Calculated properties

According to DFT-HSE06, Cd at the Au position (Cd_Au) in trigonal Ba3Au2Zn2As4 (P-3m1) (1 out of 6) has a calculated HOMO-LUMO energy gap ΔEHL of 0.000 eV.

At the HSEsol level, tetragonal SrCa3Au4 (P4/mmm) shows a mean density of states in a window of roughly ±0.4 eV centred on EF of 0.546 states/eV per atom.

At the optB86b-vdW level, a free-standing 2D crystal of monoclinic Mo3S5Te (Cm) (1L) (remark: doubtful) shows a CBM depth below vacuum of 3.8 eV.

According to DFT-r2SCAN, PuSe (Fm-3m) (remark: doubtful) has a Hill shear modulus of 38.49 GPa, a polycrystalline Young's modulus (Hill) of 95.16 GPa, an elastic stiffness coefficient c11 of 167.7 GPa, an elastic stiffness coefficient c12 of 6.32 GPa, an elastic stiffness coefficient c44 of 22.27 GPa and a ν (Hill average) of 0.236.

According to DFT-r2SCAN, Hf2WTiO8 (Pm) (remark: doubtful) has a mean density of states in a window of roughly ±0.4 eV centred on EF of 0.190 states/eV per atom and a spin polarization near EF of 95.37 %.

At the r2SCAN+SOC level, the (100) surface of Ti5PdSb2 (I4/mcm) (10.4 Å film) (remark: doubtful: it includes the strain energy of another functional's geometry) shows a surface energy σ of 1.5 J/m^2.

At the DFT-PBEsol level, Fe2As2TeSe (P-1) shows a cell volume per atom of 16 A^3/atom.

According to MACE-MPA-0 (machine-learned potential), orthorhombic MnBiSe2Br (Pnma) (remark: not the ground state) has a ΔHf of -0.6 eV atom⁻¹.

At the rVV10 level, monoclinic NbV3O10 (Pm) (remark: doubtful: the cell and its end members may not have kept one structure) shows a mixing energy relative to V2O5 and Nb2O5 in the Pmmn structure of 15.57 meV/atom.

According to DFT-PBEsol, Ga at the Co position (Ga_Co) (next to 8 Co) in rhombohedral Fe3Co5 (R-3m) (1 out of 20) has a mean density of states in a window of roughly ±0.4 eV centred on EF of 0.886 states/eV per atom, a spin polarization near EF of -60.62 % and a maximum spin magnetic moment on a single atom of 2.759 Bohr magnetons.

At the RPA@r2SCAN level, monoclinic SnGeB4O6F4 (Cm) shows a mixing energy relative to SnB2O3F2 and GeB2O3F2 in the P31m structure of 1.114 meV/atom.

At the DFT-r2SCAN level, the (0001) surface plane of rhombohedral Ti2TaMo2 (R-3m) (thickness t = 9.2 Å) shows an average nearest-neighbor distance of 2.631 angstrom, a film thickness t from the outermost nuclear positions of 7.855 angstrom and a separation of the closest pair of atoms of 2.593 angstrom.

At the DFT-HSE06 level, the (10-10) surface plane of hexagonal PdPtGe (P6_3mc) (thickness t = 7.1 Å) shows a calculated band gap Eg of 0.0 eV.

According to DFT-PBEsol, the (110) surface of La4YGa5 (P4/mmm) (5.2 Å film) has a work function φ of 2.9 eV.

At the DFT-PBEsol level, Ba2SrCa (F-43m) shows a mean density of states in a window of roughly ±0.4 eV centred on EF of 1.407 states/eV per atom.

According to DFT-HSE06, Te at the Cl position (Te_Cl) in monoclinic CdBiS2Cl (C2/m) (1 out of 6) has a calculated largest gap near EF of 0.949 eV, a calculated HOMO-LUMO energy gap ΔEHL of 0.949 eV, a total spin magnetic moment of the cell of 1 Bohr magnetons and a maximum spin magnetic moment on a single atom of 0.576 Bohr magnetons.

According to DFT (LDA), orthorhombic Rb4I7Cl (Amm2) has an average electron effective mass of 0.59 mₑ.

According to PET-OMat-S (machine-learned potential), the (100) surface plane of tetragonal Ti2Co2Cu (P4/mbm) (thickness t = 13.3 Å) has a surface energy σ of 2.0 J/m^2.

At the DFT-r2SCAN level, the (110) surface plane of cubic Y2RhPd (Fm-3m) (thickness t = 9.7 Å) shows an average nearest-neighbor distance of 2.854 angstrom, a film thickness t from the outermost nuclear positions of 7.401 angstrom and a separation of the closest pair of atoms of 2.763 angstrom.

At the DFT (LDA) level, a sheet of HfZrSe3Te (C2/m) (1 layer) (remark: doubtful: it includes the strain energy of another functional's geometry) shows a ΔHf of -1.2 eV atom⁻¹.

At the PET-OMat-S (machine-learned potential) level, tetragonal HfZr2Zn3 (P4/mmm) shows a Hill shear modulus of 39.56 GPa, a polycrystalline Young's modulus (Hill) of 105.7 GPa, an elastic stiffness coefficient c11 of 130.2 GPa, an elastic stiffness coefficient c12 of 96.63 GPa, an elastic stiffness coefficient c13 of 96.27 GPa and an elastic stiffness coefficient c33 of 131.1 GPa.

At the MS1 level, orthorhombic GeSiCSn (Pmm2) (remark: doubtful: it includes the strain energy of another functional's geometry) shows a ΔHf of 0.5 eV atom⁻¹.

At the optPBE-vdW level, tetragonal MgRu4FeGa2 (P4/mmm) (remark: not the ground state) shows a mean density of states in a window of roughly ±0.4 eV centred on EF of 0.834 states/eV per atom, a spin polarization near EF of 7.56 % and a maximum spin magnetic moment on a single atom of 2.259 Bohr magnetons.

According to DFT-r2SCAN, N at the O position (N_O) (next to 2 Ta) in trigonal Sr3Ta2TiO9 (P-3m1) (N doping level: 3.7%) has a mean density of states in a window of roughly ±0.4 eV centred on EF of 0.217 states/eV per atom.